At the PET-OMat-S (machine-learned potential) level, monoclinic WSc3N4 (P2/c, monoclinic) (remark: without LO-TO splitting) shows an ω_max(Γ) of 605 1/cm.